When phosphorus oxynitride (PON) (P1, No. 1) is calculated with DFT (r2SCAN), the bulk over shear modulus is 0.98, the longitudinal sound speed is 7.07 km/s, the transverse sound speed is 4.65 km/s, the mean sound speed is 5.09 km/s, the Debye temperature is 654 K and the minimum lattice thermal conductivity is 1.7 W/(m K).

We ran r2SCAN+rVV10 on TlAgUS<sub>3</sub> (Cmcm, No. 63) and found that its energy above hull is 0.0 meV/atom, its cohesive energy is 4.54 eV/atom, its density is 7.34 g/cm³ and its formation energy with spin-orbit coupling is -1.058 eV/atom.

When V<sub>4</sub>Rh<sub>5</sub>As<sub>5</sub> (I-4, No. 82) is calculated with DFT (r2SCAN), the field gradient Vzz (V) is 0.74 ×10²¹ V/m², the field gradient's asymmetry (V) is 0.57, the quadrupole coupling size (V) is 0.936 MHz and the highest NQR line (V) is 0.194 MHz.

When MnCl2F (C2/m) is calculated with hybrid DFT (HSE06), the sizes of the largest moments within atomic spheres (Mn) is 3.44 μB.

When KFe(HPO<sub>3</sub>)<sub>2</sub> (P6<sub>3</sub>mc, No. 186) is calculated with r2SCAN+U shifted to the HSE06 gap, the refractive index at long wavelengths is 1.68, the electronic permittivity is 2.82, the refractive index at 589 nm is 1.71, the birefringence at long wavelengths is 0.064, the birefringence at 589 nm is 0.075 and the Abbe number is 27.

We ran r2SCAN+rVV10 on Cs<sub>4</sub>Y<sub>3</sub>NpS<sub>8</sub> (R-3m, No. 166) and found that its mean electron effective mass is 0.54 electron masses.

We ran DFT (r2SCAN) on CuV<sub>2</sub>S<sub>4</sub> (Fd-3m, No. 227) and found that its site moments (Cu) is -0.12 μB, its site moments (V) is 1.47 μB and its site moments (S) is -0.08 μB.

When Sr<sub>3</sub>CaRhO<sub>6</sub> (R-3c, No. 167) is calculated with DFT (r2SCAN), the mean Bader charge (Sr) is 1.59 e, the mean Bader charge (Ca) is 1.51 e, the mean Bader charge (Rh) is 1.47 e and the mean Bader charge (O) is -1.29 e.